compound & system & method & remark & average bond length of 3-fold coordinated O at the surface with the higher vacuum level [angstrom] & mean QTAIM charge of O coordinated by 3 cations at the surface with the higher vacuum level [e] & average bond length of 2-fold cation-coordinated OH at the termination with the higher vacuum level [angstrom] & average Bader charge q(OH) at sites with 2 nearest-neighbour cations on the face of higher vacuum level [e] \\
\hline
a free-standing (010) film of 6 cation layers cut from monoclinic (P21/c) Hf0.5Zr0.5O2 & Hf and Zr in alternate planes, with 2 NH3 taken up on each face per 27 Å² cell & r2SCAN+rVV10 & not checked against measurements; sensitive to the arrangement of H & 2.13 & -1.33 & 2.20 & -0.72 \\